[HSE06@PBE] Rb3TaNb2O9 (space group Cm), on the lattice of K3TaNb2O9: calculated minimum vertical band gap = 4.118 eV
[r2SCAN meta-GGA] ScCd2VO6 (space group Cmc21): calculated k-mesh bandgap (can be wider than the actual bandgap, values under 0.1 eV given as 0) = 2.53 eV
[DFT (PBE)] cubic perovskite PbSnO3 (space group Pm-3m): bulk modulus = 142 GPa
[DFT (PBE)] Ag2ClBr (space group #166), +1.5% equibiaxial strain in (0001) (remark: doubtful): ⟨ε∞⟩ = 5.432
[DFT (PBE)] NaTaS3 (space group R3c): hole conductivity effective mass (directional harmonic mean) = 0.924 mₑ
[rev-vdW-DF2] Ge4S2SeTe (space group #6): E_form = -0.2 eV atom⁻¹
[DFT (PBEsol)] BaSnF4 (space group #166): E_form = -3.0 eV atom⁻¹
[PET-MAD-S 1.6 (machine-learned potential)] BaCd2PAs (space group P4mm): E_form = -0.7 eV atom⁻¹